Computed values

Calculations on an O atom (bonded to 2 Al at 1.76 to 1.78 Å and 1 Ga at 2.22 Å; 4.6 Å from the defect's centre; 1.0 Å into the amorphous Al2O3 from the interface) at an O vacancy (charge 0; 0.8 Å into the β-Ga2O3 from the interface) in a stack of amorphous Al<sub>2</sub>O<sub>3</sub> film on a β-Ga<sub>2</sub>O<sub>3</sub>(-201) substrate with DFT-HSE06 (remark: one small model of the interface; the glass has partly ordered) yield an intrinsic-atomic-orbital (IAO) charge of O (ground state) of -0.89 e.

Calculations on an O atom (bonded to 2 Ga at 1.82 to 1.97 Å and 1 Al at 1.84 Å; 1.8 Å from the defect's centre; 0.3 Å into the amorphous Al2O3 from the interface) at a Ga dangling bond (backed by two As and one O) (charge +1; 0.9 Å into the GaAs from the interface) in a stack of Al2O3 on Ga-terminated GaAs(001) with DFT-HSE06 (remark: one small model of the interface) yield an intrinsic-atomic-orbital (IAO) charge of O (ground state) of -0.79 e.

With DFT-HSE06, we obtain for an O atom (bonded to 2 Ga at 1.89 to 1.97 Å and 1 Zn at 2.03 Å; 2.3 Å from the defect's centre; 2.3 Å into the amorphous InGaZnO4 from the interface) at N on O's site with added H (charge 0; 0.7 Å into the amorphous InGaZnO4 from the interface) in a stack of amorphous Al<sub>2</sub>O<sub>3</sub> on an amorphous InGaZnO<sub>4</sub> substrate (remark: one small model of the interface; includes a wider rearrangement of the stack) an intrinsic-atomic-orbital (IAO) charge of O (ground state) of -0.95 e.

With DFT-HSE06, we obtain for an O atom (bonded to 3 Si at 1.75 to 1.85 Å; 0.1 Å from the defect's centre; 0.3 Å into the amorphous Si4O5N2 from the interface) at an N vacancy (charge +1; 0.4 Å into the amorphous Si4O5N2 from the interface) in a stack of Si<sub>4</sub>O<sub>5</sub>N<sub>2</sub>/Si(001) interface (remark: one small model of the interface; atoms move off their sites) an intrinsic-atomic-orbital (IAO) charge of O (ground state) of -0.83 e.

With DFT-HSE06, we obtain for an O atom (bonded to 2 Si at 1.63 to 1.64 Å with an angle of 134°; 4.0 Å from the defect's centre; 2.6 Å into the amorphous SiO2 from the interface) at an O vacancy (charge 0; 5.6 Å into the amorphous SiO2 from the interface) in a stack of SiO<sub>2</sub> on strained Si<sub>0.5</sub>Ge<sub>0.5</sub>(001) lattice-matched in plane to Si (remark: one small model of the interface; the alloy is an ordered stand-in) an intrinsic-atomic-orbital (IAO) charge of O (ground state) of -0.92 e.

Calculations on an O atom (bonded to 1 Al at 1.80 Å, 1 Ga at 2.00 Å and 1 In at 2.14 Å; 5.0 Å from the defect's centre; 0.1 Å into the amorphous Al2O3 from the interface) at an O vacancy (charge 0; at the interface) in a stack of Al<sub>2</sub>O<sub>3</sub> film on a cation-terminated (001) In<sub>0.5</sub>Ga<sub>0.5</sub>As substrate with DFT-HSE06 (remark: one small model of the interface; the alloy is an ordered stand-in; includes a wider rearrangement of the stack; its carriers may lie in a trap of the stack's own; atoms move off their sites) yield an intrinsic-atomic-orbital (IAO) charge of O (ground state) of -0.83 e.

With DFT-HSE06, we obtain for an O atom (bonded to 3 Hf at 2.10 to 2.17 Å; 4.8 Å from the defect's centre; 3.3 Å into the amorphous HfO2 from the SiO2/HfO2 interface nearest the channel's upper face) at an O vacancy (charge +1; spin moment 1 μB; 2.7 Å into the amorphous HfO2 from the SiO2/HfO2 interface nearest the channel's upper face) in a stack of HfO<sub>2</sub>-on-SiO<sub>2</sub> dielectric stack on the (001) surface of silicon (remark: one small model of the interface) an intrinsic-atomic-orbital (IAO) charge of O (ground state) of -0.78 e.

With DFT-HSE06, we obtain for an O atom (bonded to 2 Al at 1.80 to 1.87 Å and 1 Ga at 1.84 Å; 2.9 Å from the defect's centre; 0.7 Å into the amorphous Al2O3 from the interface at the Ga face (0001) of GaN) at an O vacancy with added 2 H (charge 0; 0.7 Å into the amorphous Al2O3 from the interface at the Ga face (0001) of GaN) in a stack of Al<sub>2</sub>O<sub>3</sub> on (0001) GaN (remark: one small model of the interface; the glass has partly ordered) an intrinsic-atomic-orbital (IAO) charge of O (ground state) of -0.83 e.